Computed values

- SiO₂(101) (α-cristobalite, single SiOH: 4.9 nm⁻²), C atom (in C12H21O5Ti; bonded to 3 C and Ti; C-C 1.38 to 1.52 Å, C-Ti 2.65 Å; one of 2 alike) of the adsorbed product of the step O-Ti(C5Me5)(OMe)2* + O3 → O-Ti(OMe)2(C5Me5O3)* (earlier: Ti(C5Me5)(OMe)3 binds at O-H and loses OMe as MeOH), coverage = 0.61/nm2: r²SCAN ΔSCF on r²SCAN+rVV10 geometries (remark: not checked against measurements; the product may have lower forms) core-level C 1s binding-energy shift (relative to C bonded to 3 C and Ti in gaseous Ti(C5Me5)(OMe)3) 0.36 eV, initial-state part of the C 1s shift (relative to C bonded to 3 C and Ti in gaseous Ti(C5Me5)(OMe)3) 1.22 eV, final-state (screening) part of the C 1s shift (relative to C bonded to 3 C and Ti in gaseous Ti(C5Me5)(OMe)3) -0.86 eV